| compound | symmetry | case | functional | result |
|---|---|---|---|---|
| L12 Cu3Ag | Pm-3m | at 300 K | r2SCAN meta-GGA | cubic-to-harmonic force ratio in percent at classical thermal displacements 19; 100 × τ_4ph⁻¹/τ_total⁻¹ for heat-carrying modes 13; 100 × κC/(κP + κC) 6 |
| Nowotny–Juza LiZnN | - | T = 300 K | r2SCAN meta-GGA | cubic-to-harmonic force ratio in percent at classical thermal displacements 20; 100 × τ_4ph⁻¹/τ_total⁻¹ for heat-carrying modes 16; 100 × κC/(κP + κC) 2 |
| Ag2InGaTe4 | I-4 | T = 300 K | r²SCAN+rVV10 | cubic-to-harmonic force ratio in percent at classical thermal displacements 23; 100 × τ_4ph⁻¹/τ_total⁻¹ for heat-carrying modes 27; 100 × κC/(κP + κC) 6 |
| MnSb2O6 | P-31m | at 300 K | r²SCAN+U | cubic-to-harmonic force ratio in percent at classical thermal displacements 13; 100 × τ_4ph⁻¹/τ_total⁻¹ for heat-carrying modes 5; 100 × κC/(κP + κC) 2 |
| ZnHfN2 | P3m1 | at 300 K | r2SCAN meta-GGA | cubic-to-harmonic force ratio in percent at classical thermal displacements 15; 100 × τ_4ph⁻¹/τ_total⁻¹ for heat-carrying modes 9; 100 × κC/(κP + κC) 2 |
| BaMo2O4(PO4)2 | P21/c | T = 600 K | r2SCAN meta-GGA | cubic-to-harmonic force ratio in percent at classical thermal displacements 19; 100 × τ_4ph⁻¹/τ_total⁻¹ for heat-carrying modes 21; 100 × κC/(κP + κC) 35 |
| La3NiGaS7 | P63 | at 300 K | r2SCAN meta-GGA | cubic-to-harmonic force ratio in percent at classical thermal displacements 18; 100 × τ_4ph⁻¹/τ_total⁻¹ for heat-carrying modes 5; 100 × κC/(κP + κC) 12 |
| SrBiO2Br | Cmcm | T = 300 K | r2SCAN meta-GGA | cubic-to-harmonic force ratio in percent at classical thermal displacements 16; 100 × τ_4ph⁻¹/τ_total⁻¹ for heat-carrying modes 13; 100 × κC/(κP + κC) 4 |
| 6H-ZnS | P63mc | T = 600 K | r2SCAN meta-GGA | cubic-to-harmonic force ratio in percent at classical thermal displacements 30; 100 × τ_4ph⁻¹/τ_total⁻¹ for heat-carrying modes 32; 100 × κC/(κP + κC) 3 |
| BaS2 | I4/mcm | T = 300 K | r²SCAN+rVV10 | cubic-to-harmonic force ratio in percent at classical thermal displacements 22; 100 × τ_4ph⁻¹/τ_total⁻¹ for heat-carrying modes 9; 100 × κC/(κP + κC) 3 |
| lithium gallosilicate bromide sodalite (Li4Ga3Si3O12Br) | - | T = 600 K | r2SCAN meta-GGA | cubic-to-harmonic force ratio in percent at classical thermal displacements 21; 100 × τ_4ph⁻¹/τ_total⁻¹ for heat-carrying modes 13; 100 × κC/(κP + κC) 16 |
| FeScTeO6 | P42nm | T = 600 K | r²SCAN+U | cubic-to-harmonic force ratio in percent at classical thermal displacements 19; 100 × τ_4ph⁻¹/τ_total⁻¹ for heat-carrying modes 6; 100 × κC/(κP + κC) 10 |
| Dy2O2(SO4) | C2/c | T = 300 K | r2SCAN meta-GGA | cubic-to-harmonic force ratio in percent at classical thermal displacements 13; 100 × τ_4ph⁻¹/τ_total⁻¹ for heat-carrying modes 9; 100 × κC/(κP + κC) 8 |
| Mg7NiO8 | P4/mmm | at 600 K | r²SCAN+U | cubic-to-harmonic force ratio in percent at classical thermal displacements 19; 100 × τ_4ph⁻¹/τ_total⁻¹ for heat-carrying modes 11 |
| orthorhombic perovskite NaOsO3 | - | T = 300 K | r2SCAN meta-GGA | cubic-to-harmonic force ratio in percent at classical thermal displacements 17; 100 × τ_4ph⁻¹/τ_total⁻¹ for heat-carrying modes 7; 100 × κC/(κP + κC) 5 |
| TlHoSe2 | R-3m | at 600 K | r²SCAN+rVV10 | cubic-to-harmonic force ratio in percent at classical thermal displacements 29; 100 × τ_4ph⁻¹/τ_total⁻¹ for heat-carrying modes 29; 100 × κC/(κP + κC) 13 |
| RbCrSe2 | R3m | T = 600 K | r2SCAN meta-GGA | cubic-to-harmonic force ratio in percent at classical thermal displacements 25; 100 × τ_4ph⁻¹/τ_total⁻¹ for heat-carrying modes 16; 100 × κC/(κP + κC) 4 |
| Ca4IrO6 | R-3c | at 300 K | r2SCAN meta-GGA | cubic-to-harmonic force ratio in percent at classical thermal displacements 15; 100 × τ_4ph⁻¹/τ_total⁻¹ for heat-carrying modes 7; 100 × κC/(κP + κC) 12 |
| KSrVO4 | P212121 | T = 300 K | r2SCAN meta-GGA | cubic-to-harmonic force ratio in percent at classical thermal displacements 16; 100 × τ_4ph⁻¹/τ_total⁻¹ for heat-carrying modes 16; 100 × κC/(κP + κC) 28 |
| Sc6SeO12 | R-3 | T = 300 K | r2SCAN meta-GGA | cubic-to-harmonic force ratio in percent at classical thermal displacements 13; 100 × τ_4ph⁻¹/τ_total⁻¹ for heat-carrying modes 10; 100 × κC/(κP + κC) 10 |
| In(IO3)3 | P63 | at 600 K | r2SCAN meta-GGA | cubic-to-harmonic force ratio in percent at classical thermal displacements 23; 100 × τ_4ph⁻¹/τ_total⁻¹ for heat-carrying modes 32; 100 × κC/(κP + κC) 64 |
| ordered Mg0.5Zn0.5O | Pmc21 | T = 600 K | r2SCAN meta-GGA | cubic-to-harmonic force ratio in percent at classical thermal displacements 29; 100 × τ_4ph⁻¹/τ_total⁻¹ for heat-carrying modes 12; 100 × κC/(κP + κC) 2 |
| La2O2Se | P-3m1 | T = 600 K | r2SCAN meta-GGA | cubic-to-harmonic force ratio in percent at classical thermal displacements 20; 100 × τ_4ph⁻¹/τ_total⁻¹ for heat-carrying modes 10; 100 × κC/(κP + κC) 4 |
| NbO2 | C2 | T = 600 K | r2SCAN meta-GGA | cubic-to-harmonic force ratio in percent at classical thermal displacements 22; 100 × τ_4ph⁻¹/τ_total⁻¹ for heat-carrying modes 10; 100 × κC/(κP + κC) 13 |